r2SCAN+rVV10 gives BaAl2Se4 (space group Cccm) (at 600 K) a median speed (heat carriers along the worst direction) of 1.4 km/s and a median lifetime (heat carriers along the worst direction) of 8.3 ps.